First-principles data

[MACE-MPA-0 (machine-learned potential)] Li2Na2O2S2Ti (space group C2/m): wavenumber of the lowest-lying optical phonon at the Brillouin zone centre (negative if imaginary) = -280.6 cm⁻¹
[TASK] high-pressure clinoenstatite (MgO3Si) (space group C2/c), shear strain of +1.8% between the [001] and [010] directions: calculated band-gap energy = 7.29 eV; vs measured: unstrained MgO3Si (enstatite, Pbca): band gap = 8.8 eV (300 K, normal-incidence specular reflectance)
[PET-OMat-S+D3(BJ) (machine-learned potential)] CdGeILa (space group R-3m): volume per atom = 30.8 Å³/atom
[HSE06] Al8C2OS7 (space group Cm), biaxially strained by -1.5% in the (010) plane: d_max from S to its first coordination shell = 2.402 Å, out-of-plane strain ε_⊥ for the (010) orientation = 0.765 %